With r²SCAN+rVV10, we obtain for the band of the symmetric Si-O stretch of O bonded to Mo and Si (mixed with the Si-O stretch of O bonded to Mo and Si; Mo-O stretch of O bonded to Mo and Si; one mode per cell) at the reacting site after the step O-H* + (O)2MoCl3* → (O)3MoCl2* + HCl (earlier: MoCl5 binds at O-H and loses Cl as HCl, then the grafted group loses Cl as HCl to another O-H) on amorphous SiO2 surface carrying 4.1 × 10¹⁴ OH/cm² (simulation cell of 1.5 nm²) (remark: one small patch, and a learned potential made the glass; the product may have lower forms) a mean length of the bonds involved in the stretch of 1.635 Å, a Cartesian force constant of the bonded pair projected onto the bond axis of 23.7 eV/Å² and a participation of the named motion in the band of 33 %.